Computed values

PBE gives orthorhombic Hf3ZrO8 in #25 (+3% strain applied along the [010] axis) a longest O bond length in the first coordination shell of 2.109 angstrom and a mean transverse strain ε_trans of -0.936 %.
PBEsol predicts that orthorhombic Pb2ZrSnO6 in #38 ((100) in-plane biaxial strain of -1.5%) has a longest O bond length in the first coordination shell of 2.131 angstrom and a strain perpendicular to the (100) plane of 1.063 %.
r2SCAN gives monoclinic GeSiO4 in #3 (-1.5% strain applied along the [001] axis) a longest O bond length in the first coordination shell of 1.742 angstrom and a mean transverse strain ε_trans of 0.296 %.
LDA predicts that TiSi2O6 in C222 (-2.4% biaxial strain in the (100) plane) has a longest O bond length in the first coordination shell of 1.779 angstrom and a strain perpendicular to the (100) plane of 2.473 %.